{"compound": "amorphous Ta2O5 with 4.7 OH per nm²", "system": "reaction [C4H9O3P]H* + Ru(EtCp)2 → [C4H9O3P]Ru(EtCp)* + EtCpH (Ru(EtCp)2 = bis(ethylcyclopentadienyl)ruthenium) at a full inhibitor layer of butylphosphonic acid (bound by BuPO3H2 + OH* → PC4H10O3* + H2O; 4.7 per nm²), 1.27 nm² cell", "method": "rev-vdW-DF2//r2SCAN+rVV10", "remark": "not checked against measurements; from a constrained structure, not a true saddle; one patch of a glass that a learned potential made; the slab has a lower form", "apparent barrier (transition state vs. separated reactants) [eV]": 5.53, "activation barrier relative to the adsorbed state [eV]": 6.15}
{"compound": "clean (110) facet of Mo", "system": "reaction Mo(CO)6 → Mo(CO)5* + CO* at a full inhibitor layer of pyrrole (bound by pyrrole → C4H4N* + ½ H2; 4.6 per nm²), lateral cell area: 1.54 nm²", "method": "r2SCAN+rVV10", "remark": "not checked against measurements; a structure isn't fully relaxed; from a constrained structure, not a true saddle", "apparent barrier (transition state vs. separated reactants) [eV]": 3.19, "activation barrier relative to the adsorbed state [eV]": 3.78, "change in transition-state energy on inhibition, inhibited minus uninhibited, most favourable site on each surface [eV]": 8.50}